Relaxed structures from a DFT study of P on Ga's site at the As core of the 30° Shockley partial in GaAs (F-43m)

They can include metastable forms and reference structures, such as a clean host or a free molecule. Learned potentials proposed many of the starting structures, and made any amorphous part.

The defect in the dipole's cell (As288Ga287P), relaxed in r2SCAN:
576
Lattice="21.4436 -19.6645 0.9696 20.3312 19.6645 -0.8532 0 0 16.0337" pbc="T T T"
As 12.499 9.408 -0.359
Ga 28.726 10.224 -0.294
As 17.193 6.126 -0.184
As 24.153 6.117 -0.154
Ga 19.515 6.933 -0.153
Ga 26.459 6.933 -0.209
As 19.49 9.387 -0.166
As 26.429 9.384 -0.215
Ga 14.835 10.215 -0.233
Ga 21.807 10.197 -0.162
As 14.862 12.676 -0.205
Ga 24.119 13.464 -0.161
Ga 17.25 3.673 -0.117
Ga 24.217 3.664 -0.1
As 21.809 12.652 -0.129
Ga 17.195 13.486 -0.133
As 24.145 15.914 -0.094
Ga 22.017 0.393 0.044
As 17.263 15.942 -0.047
Ga 19.596 16.772 -0.023
As 12.817 -0.432 0.131
Ga 15.106 0.409 0.07
Ga 26.861 -2.862 0.237
Ga 12.936 -2.885 0.278
As 29.298 -6.943 0.405
As 31.647 -3.588 0.395
Ga 10.701 -6.223 0.482
Ga 31.627 -6.07 0.497
As 10.684 -3.794 0.487
As 8.388 -7.008 0.585
Ga 6.102 -2.907 0.613
As 6.38 -0.506 0.844
Ga 34.005 -2.808 0.86
Ga 4.093 0.373 0.992
As 41.24 -0.429 1.099
Ga 38.947 0.413 1.16
As 4.237 2.831 1.216
As 34.172 -0.366 1.28
Ga 6.594 3.55 1.276
As 6.677 6.046 1.421
Ga 34.493 3.748 1.504
As 34.529 6.191 1.533
Ga 8.997 6.919 1.563
Ga 11.334 10.252 1.62
As 11.404 2.829 1.696
As 32.195 2.991 1.672
As 13.689 6.131 1.724
Ga 29.911 6.994 1.667
As 29.891 9.434 1.687
Ga 13.733 3.671 1.8
Ga 27.681 3.674 1.847
As 27.624 6.13 1.786
Ga 16.019 6.943 1.806
As 16.006 9.401 1.785
As 22.961 9.381 1.839
Ga 18.332 10.21 1.836
Ga 25.27 10.191 1.799
As 25.258 12.641 1.829
As 9.179 -0.462 1.899
As 18.426 2.853 1.909
As 25.383 2.85 1.908
Ga 20.741 3.664 1.919
As 20.679 6.116 1.86
Ga 22.992 6.928 1.85
As 18.348 12.668 1.872
Ga 20.67 13.483 1.887
Ga 23.048 16.767 1.947
As 23.215 -0.426 2.045
As 30.046 -0.411 1.951
Ga 25.517 0.397 2.007
As 20.728 15.94 1.972
As 16.238 -0.415 2.1
Ga 11.535 0.394 2.063
Ga 18.547 0.404 2.06
As 18.743 -16.789 2.209
Ga 21.056 -15.961 2.179
As 21.039 -3.689 2.187
Ga 16.384 -2.867 2.208
Ga 23.353 -2.877 2.191
As 21.114 -13.506 2.254
Ga 16.501 -12.668 2.311
Ga 23.434 -12.689 2.265
As 16.503 -10.218 2.331
As 23.456 -10.233 2.293
Ga 18.812 -9.405 2.29
Ga 25.784 -9.427 2.342
As 18.787 -6.953 2.27
As 25.773 -6.968 2.31
Ga 14.144 -6.143 2.343
Ga 21.1 -6.141 2.257
As 14.087 -3.69 2.287
As 28.054 -3.683 2.284
Ga 30.375 -2.823 2.32
Ga 28.096 -6.139 2.38
Ga 9.463 -2.895 2.436
Ga 32.175 0.651 2.374
As 30.454 -10.267 2.49
Ga 11.87 -9.425 2.457
As 11.848 -6.977 2.481
As 32.797 -6.936 2.537
Ga 7.226 -6.217 2.604
As 7.212 -3.778 2.608
Ga 35.141 -6.15 2.757
As 35.198 -3.692 2.842
Ga 37.555 -2.89 2.935
As 2.877 -0.431 2.947
Ga 0.581 0.421 3.019
As 37.803 -0.436 3.146
Ga 35.517 0.367 3.244
As 7.872 2.795 3.397
As 35.625 2.856 3.458
As 10.185 6.108 3.611
Ga 33.38 6.994 3.555
Ga 10.23 3.64 3.662
Ga 31.087 3.844 3.686
As 31.053 6.259 3.674
Ga 12.515 6.949 3.707
As 12.506 9.418 3.654
Ga 28.737 10.22 3.712
As 14.918 2.855 3.846
As 28.844 2.857 3.838
As 17.192 6.124 3.826
Ga 26.467 6.941 3.796
As 19.497 9.394 3.843
As 26.433 9.393 3.792
Ga 14.838 10.227 3.777
Ga 21.815 10.211 3.847
As 14.856 12.688 3.806
P 8.379 0.565 3.917
As 21.915 2.848 3.931
Ga 17.247 3.668 3.894
Ga 24.219 3.664 3.906
As 24.161 6.118 3.851
Ga 19.515 6.936 3.857
As 21.829 12.672 3.881
Ga 17.189 13.491 3.879
Ga 24.145 13.496 3.851
As 24.207 15.968 3.925
Ga 22.05 0.397 4.037
Ga 28.915 0.377 3.976
As 17.246 15.947 3.971
Ga 19.576 16.776 3.988
As 12.664 -0.425 4.148
As 19.75 -0.421 4.053
As 26.628 -0.426 4.054
Ga 15.008 0.406 4.066
As 22.204 -16.783 4.177
Ga 17.586 -15.964 4.23
Ga 24.533 -15.952 4.184
As 17.565 -3.689 4.206
As 24.532 -3.699 4.218
Ga 19.869 -2.872 4.179
As 17.645 -13.505 4.297
As 24.596 -13.5 4.271
Ga 19.955 -12.685 4.265
Ga 26.935 -12.708 4.343
As 19.969 -10.229 4.291
Ga 15.347 -9.407 4.344
Ga 22.286 -9.415 4.292
As 15.321 -6.959 4.328
As 22.267 -6.96 4.27
Ga 24.589 -6.152 4.296
Ga 17.626 -6.14 4.274
Ga 12.909 -2.868 4.279
Ga 26.849 -2.87 4.252
As 13.047 -10.233 4.426
As 26.963 -10.242 4.358
As 29.303 -6.936 4.411
As 31.664 -3.584 4.399
Ga 29.292 -9.409 4.465
Ga 10.658 -6.125 4.472
Ga 31.634 -6.066 4.502
As 10.602 -3.642 4.479
As 8.38 -6.996 4.593
Ga 6.214 -2.899 4.667
As 6.427 -0.368 4.847
Ga 34.046 -2.845 4.853
Ga 4.062 0.482 4.912
Ga 32.26 0.647 4.858
As 41.183 -0.422 5.118
Ga 38.888 0.415 5.198
As 4.27 2.914 5.218
As 34.386 -0.431 5.273
Ga 6.628 3.7 5.356
As 6.664 6.152 5.394
Ga 34.515 3.753 5.48
As 34.538 6.193 5.537
As 32.233 2.972 5.634
Ga 9.004 6.948 5.578
Ga 11.338 10.264 5.63
As 11.408 2.801 5.739
As 13.689 6.122 5.741
Ga 29.906 7 5.705
As 29.892 9.436 5.705
Ga 13.739 3.659 5.828
Ga 27.672 3.677 5.825
As 27.62 6.133 5.794
Ga 16.019 6.94 5.816
As 16.006 9.399 5.791
As 22.964 9.384 5.847
Ga 18.333 10.209 5.844
Ga 25.273 10.194 5.807
As 25.262 12.646 5.843
As 30.245 -0.353 5.946
As 25.376 2.85 5.917
As 18.436 2.854 5.914
Ga 20.748 3.665 5.925
As 20.684 6.119 5.867
Ga 22.997 6.93 5.854
As 18.351 12.666 5.876
Ga 20.671 13.488 5.892
Ga 23.044 16.787 5.942
As 16.278 -0.42 6.039
Ga 18.577 0.404 6.03
Ga 25.48 0.396 6.043
As 20.728 15.946 5.968
As 23.189 -0.429 6.069
As 18.727 -16.786 6.221
Ga 21.043 -15.955 6.19
As 21.036 -3.69 6.199
Ga 16.396 -2.871 6.196
Ga 23.348 -2.879 6.201
Ga 11.6 0.383 6.239
As 21.109 -13.5 6.264
Ga 16.507 -12.665 6.315
Ga 23.429 -12.68 6.277
As 16.505 -10.216 6.34
As 23.456 -10.224 6.301
Ga 18.813 -9.405 6.3
Ga 25.785 -9.417 6.349
As 18.786 -6.953 6.281
As 25.78 -6.956 6.317
Ga 14.155 -6.158 6.332
Ga 21.098 -6.142 6.267
As 14.102 -3.705 6.26
As 28.077 -3.661 6.288
Ga 30.404 -2.785 6.318
Ga 11.876 -9.44 6.431
As 11.858 -6.997 6.419
Ga 28.107 -6.123 6.386
As 30.459 -10.246 6.5
As 32.797 -6.927 6.548
Ga 7.229 -6.205 6.618
Ga 9.528 -2.993 6.617
As 7.228 -3.757 6.691
Ga 35.138 -6.144 6.777
As 35.183 -3.685 6.877
As 2.903 -0.409 6.908
Ga 37.535 -2.876 6.954
Ga 0.602 0.422 6.989
Ga 7.329 0.436 7.026
As 37.719 -0.416 7.196
As 9.505 -0.602 7.259
Ga 35.421 0.447 7.331
As 7.775 2.848 7.356
As 35.606 2.906 7.479
As 10.165 6.09 7.619
Ga 33.376 6.991 7.561
Ga 10.168 3.611 7.655
Ga 31.089 3.722 7.672
As 31.074 6.174 7.671
Ga 12.499 6.94 7.715
As 12.502 9.413 7.66
Ga 28.725 10.22 7.718
As 28.816 2.88 7.837
As 17.202 6.132 7.835
Ga 26.46 6.93 7.806
As 26.429 9.382 7.8
Ga 14.837 10.218 7.784
As 14.862 12.679 7.811
Ga 28.999 0.435 7.911
As 21.913 2.845 7.943
As 14.957 2.853 7.857
Ga 17.268 3.681 7.901
Ga 24.218 3.664 7.916
As 24.154 6.116 7.861
Ga 19.522 6.939 7.865
As 19.494 9.392 7.852
Ga 21.81 10.203 7.856
As 21.809 12.658 7.89
Ga 17.194 13.488 7.882
Ga 24.118 13.473 7.86
As 24.137 15.928 7.932
As 26.696 -0.414 8.032
As 17.258 15.944 7.967
Ga 19.588 16.777 7.991
As 12.961 -0.457 8.122
As 19.719 -0.42 8.07
Ga 15.207 0.411 8.058
Ga 22.022 0.392 8.056
As 22.202 -16.782 8.177
Ga 17.585 -15.956 8.246
Ga 24.526 -15.944 8.201
As 17.555 -3.687 8.214
As 24.539 -3.69 8.225
Ga 19.861 -2.871 8.188
As 17.642 -13.498 8.309
As 24.595 -13.492 8.281
Ga 19.953 -12.68 8.277
As 19.97 -10.225 8.302
Ga 22.287 -9.41 8.303
As 15.311 -6.961 8.338
As 22.271 -6.956 8.28
Ga 17.617 -6.14 8.283
Ga 24.593 -6.145 8.304
Ga 12.988 -2.916 8.288
Ga 26.86 -2.862 8.253
Ga 26.93 -12.689 8.361
As 13.031 -10.225 8.434
As 26.959 -10.227 8.37
Ga 15.339 -9.412 8.353
As 29.299 -6.93 8.422
As 31.649 -3.581 8.412
Ga 29.29 -9.402 8.476
Ga 10.732 -6.306 8.473
Ga 31.629 -6.062 8.514
As 10.76 -3.897 8.475
As 8.394 -7.009 8.595
Ga 6.099 -2.909 8.723
Ga 34.008 -2.804 8.877
As 6.126 -0.441 8.925
Ga 3.902 0.45 8.998
As 41.232 -0.424 9.109
Ga 38.942 0.414 9.173
As 4.228 2.889 9.234
As 34.179 -0.363 9.298
Ga 6.589 3.692 9.331
As 6.645 6.148 9.411
Ga 34.494 3.751 9.523
As 34.528 6.195 9.553
Ga 8.99 6.939 9.585
Ga 11.335 10.26 9.638
As 11.436 2.811 9.711
As 32.196 2.993 9.69
As 13.696 6.132 9.742
Ga 29.911 6.987 9.68
As 29.895 9.425 9.696
As 9.59 -0.633 9.783
Ga 13.751 3.676 9.819
As 27.624 6.127 9.802
Ga 16.024 6.946 9.823
As 16.006 9.402 9.802
Ga 25.274 10.193 9.814
As 25.267 12.644 9.842
As 25.381 2.849 9.925
As 18.437 2.854 9.928
Ga 20.748 3.666 9.936
Ga 27.68 3.671 9.864
As 20.684 6.119 9.877
Ga 22.996 6.93 9.867
As 22.965 9.383 9.855
Ga 18.331 10.211 9.853
As 18.343 12.667 9.889
Ga 20.662 13.481 9.905
As 30.048 -0.408 9.969
Ga 25.512 0.396 10.025
As 20.709 15.937 9.987
Ga 23.022 16.767 9.966
As 16.285 -0.418 10.113
As 23.209 -0.427 10.066
Ga 11.774 0.391 10.062
Ga 18.578 0.404 10.077
As 18.736 -16.787 10.225
Ga 21.046 -15.956 10.196
As 21.036 -3.688 10.206
Ga 16.41 -2.87 10.223
Ga 23.351 -2.878 10.209
As 21.111 -13.501 10.272
Ga 16.501 -12.666 10.33
Ga 23.43 -12.681 10.29
As 23.453 -10.226 10.313
Ga 18.811 -9.404 10.31
As 18.784 -6.952 10.29
As 25.77 -6.958 10.329
Ga 21.099 -6.141 10.276
As 14.122 -3.71 10.303
As 28.054 -3.678 10.302
Ga 30.376 -2.82 10.337
As 16.501 -10.216 10.351
Ga 25.778 -9.414 10.362
Ga 14.159 -6.162 10.355
Ga 28.096 -6.133 10.399
Ga 9.563 -3.023 10.409
Ga 32.179 0.652 10.392
As 30.455 -10.251 10.507
Ga 11.881 -9.452 10.471
As 11.87 -7.014 10.491
As 32.799 -6.929 10.554
Ga 7.24 -6.216 10.617
As 7.258 -3.774 10.659
Ga 35.142 -6.147 10.774
Ga 7.517 0.406 10.773
As 35.198 -3.689 10.859
Ga 37.555 -2.887 10.952
As 2.814 -0.432 10.989
Ga 0.541 0.421 11.054
As 37.811 -0.435 11.168
Ga 35.523 0.369 11.266
As 7.81 2.819 11.306
As 35.624 2.858 11.477
Ga 10.182 3.595 11.639
As 10.171 6.079 11.615
Ga 33.379 6.999 11.58
Ga 31.087 3.845 11.704
As 31.053 6.26 11.692
Ga 12.5 6.937 11.719
As 12.5 9.41 11.668
Ga 28.741 10.206 11.721
As 17.194 6.125 11.843
Ga 26.466 6.939 11.812
As 26.434 9.388 11.807
Ga 14.833 10.222 11.794
As 14.852 12.685 11.823
As 14.932 2.854 11.863
As 28.844 2.858 11.856
Ga 17.255 3.671 11.91
Ga 24.219 3.662 11.924
As 24.16 6.116 11.868
Ga 19.516 6.934 11.874
As 19.493 9.389 11.859
Ga 21.81 10.202 11.864
As 21.818 12.658 11.895
Ga 17.185 13.488 11.897
Ga 24.132 13.473 11.863
As 24.18 15.93 11.929
Ga 28.915 0.378 11.994
As 21.915 2.846 11.951
As 17.241 15.945 11.99
Ga 19.569 16.773 12.008
As 19.746 -0.42 12.088
As 26.627 -0.426 12.072
Ga 15.074 0.408 12.086
Ga 22.046 0.395 12.063
As 22.187 -16.784 12.193
Ga 17.585 -15.963 12.25
Ga 24.516 -15.954 12.213
As 17.566 -3.686 12.235
As 24.53 -3.699 12.24
Ga 19.869 -2.871 12.202
As 12.772 -0.442 12.155
As 17.645 -13.504 12.317
As 24.59 -13.5 12.296
Ga 19.956 -12.685 12.288
As 19.968 -10.228 12.312
Ga 22.286 -9.415 12.316
As 22.266 -6.96 12.292
Ga 24.589 -6.154 12.321
Ga 17.624 -6.139 12.296
Ga 12.944 -2.892 12.291
Ga 26.848 -2.87 12.271
Ga 26.922 -12.686 12.372
As 26.957 -10.226 12.381
Ga 15.346 -9.406 12.367
As 15.319 -6.957 12.357
As 29.303 -6.932 12.429
As 31.665 -3.582 12.417
As 13.044 -10.228 12.459
Ga 29.291 -9.404 12.484
Ga 10.684 -6.167 12.482
Ga 31.634 -6.064 12.519
As 10.656 -3.705 12.475
As 8.396 -7.018 12.597
Ga 6.168 -2.925 12.705
As 6.38 -0.462 12.781
Ga 34.047 -2.844 12.871
Ga 4.079 0.403 12.945
Ga 32.261 0.647 12.876
As 41.184 -0.428 13.164
Ga 38.888 0.414 13.232
As 4.257 2.859 13.222
As 34.388 -0.431 13.292
Ga 6.605 3.665 13.301
As 6.658 6.126 13.4
Ga 34.515 3.754 13.501
As 34.537 6.195 13.56
Ga 8.995 6.93 13.582
Ga 11.333 10.257 13.645
As 11.394 2.797 13.724
As 32.233 2.973 13.653
Ga 29.906 7.003 13.723
As 29.891 9.439 13.725
Ga 13.721 3.658 13.828
Ga 27.672 3.679 13.843
As 13.684 6.12 13.751
As 27.62 6.135 13.812
Ga 16.014 6.938 13.83
As 16.003 9.396 13.807
Ga 25.271 10.186 13.823
As 18.432 2.852 13.934
As 25.376 2.85 13.935
Ga 20.745 3.662 13.944
As 20.681 6.115 13.884
Ga 22.994 6.925 13.872
As 22.962 9.377 13.863
Ga 18.33 10.206 13.86
As 25.261 12.634 13.854
As 18.348 12.662 13.893
Ga 20.669 13.481 13.909
As 30.246 -0.354 13.963
As 20.725 15.938 13.984
Ga 23.045 16.767 13.953
As 16.255 -0.416 14.1
As 23.188 -0.429 14.092
Ga 18.559 0.402 14.07
Ga 25.479 0.397 14.063
As 18.725 -16.787 14.241
Ga 21.042 -15.96 14.211
As 21.034 -3.689 14.222
Ga 16.389 -2.868 14.226
Ga 23.347 -2.879 14.222
Ga 11.582 0.369 14.152
As 21.111 -13.505 14.286
Ga 16.506 -12.664 14.336
Ga 23.435 -12.688 14.305
As 23.457 -10.231 14.325
Ga 18.812 -9.404 14.32
As 18.784 -6.952 14.304
As 25.782 -6.964 14.342
Ga 21.097 -6.141 14.288
As 14.095 -3.695 14.303
As 28.077 -3.663 14.307
Ga 30.404 -2.786 14.336
As 16.503 -10.214 14.363
Ga 25.788 -9.428 14.381
Ga 14.148 -6.147 14.361
Ga 28.107 -6.125 14.406
As 30.456 -10.259 14.512
Ga 11.87 -9.42 14.467
As 11.847 -6.973 14.471
Ga 9.524 -2.981 14.55
As 32.795 -6.932 14.565
Ga 7.237 -6.241 14.621
As 7.246 -3.815 14.671
Ga 35.136 -6.147 14.794
As 35.182 -3.688 14.896
Ga 7.359 0.389 14.869
Ga 37.535 -2.879 14.975
As 9.522 -0.608 15.004
As 2.944 -0.438 14.96
Ga 0.635 0.412 15.034
As 37.716 -0.419 15.222
As 7.777 2.801 15.303
Ga 35.419 0.445 15.352
As 35.607 2.903 15.497
Ga 10.152 3.597 15.65
As 10.161 6.078 15.622
Ga 33.372 6.998 15.582
Ga 31.089 3.725 15.69
As 31.073 6.178 15.691
Ga 12.493 6.934 15.726
Ga 29 0.437 15.927
As 14.931 2.853 15.869
As 28.816 2.881 15.854
As 26.699 -0.414 16.048
As 21.911 2.845 15.961
As 19.712 -0.419 16.098
As 22.209 -16.793 16.195
Ga 24.542 -15.982 16.207
As 17.548 -3.684 16.241
As 24.541 -3.691 16.243
Ga 19.855 -2.87 16.21
Ga 17.587 -15.958 16.266
As 17.643 -13.501 16.327
As 24.606 -13.524 16.303
Ga 19.954 -12.683 16.296
As 19.971 -10.227 16.319
Ga 22.288 -9.412 16.321
As 22.273 -6.957 16.297
Ga 17.612 -6.137 16.304
Ga 24.595 -6.147 16.323
Ga 26.95 -12.748 16.393
As 26.967 -10.27 16.398
Ga 15.335 -9.405 16.375
As 15.305 -6.953 16.364
As 13.027 -10.216 16.461
Ga 29.29 -9.418 16.492
